DFT results

compound & space group & theory & formation energy per atom [eV/atom] \\
\hline
F6 Li1 Pd1 Rh1 & R3, #146 & DFT-PBE & -1.70 \\